1. CoSBr, 2D sheet: DFT (LDA) work function 5.72 eV
2. Ga3AlN4 (P-43m): GFN1-xTB (tight binding) volume 12.8 Å³/atom
3. ordered Al0.5In0.5GaO3 (P-3m1, No. 164), biaxially strained by +0.5% in the (0001) plane: DFT-HSE06 calculated band gap 3.85 eV
4. Ca2TiSnO6 (Pmm2, No. 25): DFT-PBE formation energy -2.58 eV/atom
5. wurtzite CdS (P63mc), -0.8% biaxial strain in the (0001) plane: PET-OMat-S (machine-learned potential) energy relative to the unstrained cell 0.937 meV/atom, mean in-plane stress, positive in tension -0.720 GPa
6. ordered InAs0.75Sb0.25 (Amm2, No. 38), biaxially strained by -4.5% in the (001) plane: DFT-HSE06 (remark: doubtful: the step to a band edge, which was taken from another method's bands, may not hold here) calculated band gap 0.00 eV
7. CoNiSe2 (P-3m1), +2% biaxial strain in the (0001) plane, other dimensions held: DFT-r2SCAN density of states within about 0.2 eV of the Fermi level 0.816 states/eV per atom, mean Fermi velocity 3.305 10⁵ m/s
8. CrMoN2 (P-3m1, No. 164): DFT-PBE (remark: doubtful) lowest optical phonon at the zone centre (negative if imaginary) 171.3 cm⁻¹
9. Ag2MgHfSe4 (P-3m1, No. 164): PET-OMat-S (machine-learned potential) (remark: without LO-TO splitting) highest zone-center phonon frequency 252 cm-1
10. cubic perovskite BaTiO3, sheared by +3.38% between the [001] and [110] axes: rigid-ion Morse (force field) energy relative to the unstrained cell 5.970 meV/atom, shear stress 4.414 GPa
11. ordered InTe0.5Se0.25S0.25 (P3m1, No. 156), biaxially strained by -1.5% in the (0001) plane: SevenNet-l3i5+D3(BJ) (machine-learned potential) energy relative to the unstrained cell 2.592 meV/atom, mean in-plane stress, positive in tension -0.867 GPa
12. Zr2W3Ti3Si8 (Pmm2, No. 25), uniaxial [001] strain of +1%: DFT-PBE lattice constant a 3.127 Å, lattice constant b 8.047 Å, lattice constant c 10.10 Å, density 7.206 g/cm³, mean distance to the nearest neighbour 2.622 Å, shortest distance from Si to its first shell of neighbours 2.593 Å
13. LiCuV2O6 (C2/c, No. 15): PBE+U volume 16.5 Å³/atom
14. Pt3SSe5 (P3m1): optB88-vdW volume 21.3 Å³/atom
15. Hf2Ta3WC6 (C2, No. 5), uniaxial strain ∥ [100]: +2%, transverse dimensions constant: DFT-PBE mean distance to the nearest neighbour 2.240 Å, shortest distance from C to its first shell of neighbours 2.223 Å, longest distance from C to its first shell of neighbours 2.302 Å
16. Ni2Pt2GeSi3 (Pm), -0.8% uniaxial strain along [010]: DFT-PBE longest distance from Si to its first shell of neighbours 2.834 Å, mean transverse strain 0.311 %
17. WGe2SiO8 (Immm), -2.4% biaxial strain in the (001) plane: PET-MAD-S 1.6 (machine-learned potential) energy relative to the unstrained cell 24.71 meV/atom, mean in-plane stress, positive in tension -18.61 GPa
18. quaternary Heusler MnFeCoGe: PET-OMat-S (machine-learned potential) formation energy -0.20 eV/atom
19. CoPt3GeSi3 (Pm, No. 6), biaxially strained by +1% in the (010) plane: r2SCAN+rVV10 density of states within about 0.2 eV of the Fermi level 0.271 states/eV per atom, energy relative to the unstrained cell 2.348 meV/atom, mean in-plane stress, positive in tension 2.664 GPa
20. Mn3InN (Pm-3m): DFT-PBE spin polarisation near the Fermi level -33.36 %, largest spin moment on one atom 1.225 μB
21. ordered Na0.5Li0.5TaO3 (R3, No. 146), -3% biaxial (10-10) strain at constant perpendicular cell length: DFT-PBE (remark: doubtful) mean electron effective mass 0.85 m_e
22. LiNbO2S (Cc, No. 9), biaxially strained by +2.25% in the (001) plane: DFT (LDA) calculated smallest direct gap 0.766 eV
23. ordered Ga0.5Al0.5N (P4/mmm, No. 123): DFT-PBEsol volume 8.9 Å³/atom
24. ScGaAl2O6 (R3, No. 146), ordering with R3 symmetry, 50% of pairs unlike: SevenNet-l3i5 (machine-learned potential) bulk modulus 201 GPa
25. Pb5SnS4Se2 (P1, No. 1), biaxially strained by -0.5% in the (001) plane: DFT-PBEsol volume 26.0 Å³/atom
26. ordered Mg0.875Zn0.125O (Cmmm, No. 65): DFT-PBEsol lowest optical phonon at the zone centre (negative if imaginary) 172.4 cm⁻¹, mean electronic relative permittivity 3.376, long-wavelength refractive index (mean over directions) 1.837
27. NbMo3SSe7 (P3m1, No. 156): rVV10 density of states within about 0.4 eV of the Fermi level 0.218 states/eV per atom
28. ordered Ba0.5Sr0.5TiO3 (Pmm2, No. 25), uniaxial [100] strain of +0.75%: rigid-ion Morse (force field) (remark: doubtful) energy relative to the unstrained cell 0.313 meV/atom, uniaxial stress, positive in tension 1.057 GPa
29. Pb2BiTaO6 (Amm2), +2.25% shear strain between [001] and [100]: rSCAN calculated band gap 1.90 eV
30. In2AlAs2Sb (Imm2, No. 44), uniaxial [001] strain of +2%: PBE+D3 volume 29.0 Å³/atom
31. LiCuPbN2 (P-4m2, No. 115): DFT-PBE elastic constant C44 23.18 GPa, Poisson's ratio (Hill average) 0.315, longitudinal speed of sound in a polycrystal 4.253 km/s, transverse speed of sound in a polycrystal 2.210 km/s, elastic Debye temperature 308.1 K
32. fcc Ni, biaxially strained by +1.5% in the (111) plane: MEAM (force field) energy relative to the unstrained cell 5.812 meV/atom, mean in-plane stress, positive in tension 5.457 GPa